GeTaTe₆ in C2/m | r2SCAN+rVV10 | computed band-gap energy (incl. SOC) 0.00 eV
Sr2PtAs2 in C2/m | HSE | computed band-gap energy (incl. SOC) 0.00 eV
K₄PaTe₈Y₃ in R3̄m | r2SCAN+rVV10 | computed band-gap energy (incl. SOC) 0.00 eV
Fe₉Hf₂La in R3̄m | r²SCAN | computed band-gap energy (incl. SOC) 0.00 eV
La2Ni8Sb in Amm2 | r²SCAN | computed band-gap energy (incl. SOC) 0.00 eV
Pt₃Sr₇ in Pnma | r²SCAN | computed band-gap energy (incl. SOC) 0.00 eV
Ag₈AlSn₂ in P1̄ | r²SCAN | computed band-gap energy (incl. SOC) 0.00 eV
MgRh₂Sb in I4/mmm | r²SCAN | computed band-gap energy (incl. SOC) 0.00 eV
Au₃In₄Pd₄ in Immm | r²SCAN | computed band-gap energy (incl. SOC) 0.00 eV
PSiSn in Cmcm | HSE | computed band-gap energy (incl. SOC) 0.00 eV
Ge₂Sc₅Sn₂ in Cmce | r²SCAN | computed band-gap energy (incl. SOC) 0.00 eV
MgRh6Sb4 in P-6m2 | r²SCAN | computed band-gap energy (incl. SOC) 0.00 eV
Ge₃La₆S₂Te in C2/m | HSE | computed band-gap energy (incl. SOC) 0.00 eV
CoIrLa₆ in R3̄ | r²SCAN | computed band-gap energy (incl. SOC) 0.00 eV
Al₃PtY in I4mm | r²SCAN | computed band-gap energy (incl. SOC) 0.00 eV
BaBrSb in P2₁/m | HSE | computed band-gap energy (incl. SOC) 0.15 eV
AgK₄S₈U₃ in R3̄m | r2SCAN+rVV10 | computed band-gap energy (incl. SOC) 0.00 eV
Ta4Nb4Tc in I4/mmm | r²SCAN | computed band-gap energy (incl. SOC) 0.00 eV
Cs5Au2Po in I4/mcm | r²SCAN | computed band-gap energy (incl. SOC) 0.00 eV
Ni₉SbZn₂ in P4/mmm | r²SCAN | computed band-gap energy (incl. SOC) 0.00 eV
La6P2TeS3 in C2/m | HSE | computed band-gap energy (incl. SOC) 0.00 eV
AuPdTi₂ in P4/mmm | r²SCAN | computed band-gap energy (incl. SOC) 0.00 eV
InNa₄O₈Rh₃ in R3̄m | HSE | computed band-gap energy (incl. SOC) 3.19 eV
PdPt₁₅Zn₄ in P4/mmm | r²SCAN | computed band-gap energy (incl. SOC) 0.00 eV